Simulation summary

compound & symmetry & system & functional & mean NN distance [angstrom] & geometric slab thickness excluding atomic radii [angstrom] & smallest interatomic separation [angstrom] \\
\hline
IrCoNiSi$_6$(100) slab & I4mm, no. 107 & 5.7 Å thick layer & DFT (PBEsol) & 2.295 & 3.943 & 2.250 \\
ZrTiSi$_4$(010) slab & Amm2, no. 38 & 3.6 Å thick layer & DFT (PBEsol) & 2.440 & 2.740 & 2.363 \\